Computed values

When Ca on Hf's site next to interstitial F in monoclinic HfO2 (space group P21/c) is calculated with HSE (remark: Ca_Hf–F_i(-1) can rearrange into a lower defect; the host may rearrange around Ca_Hf–F_i(-1); Ca_Hf–F_i can rearrange into a lower defect), the metastable (1-/2-) CTL above the VBM is 2.33 eV and the metastable (1-/2-) CTL below the CBM is 3.36 eV.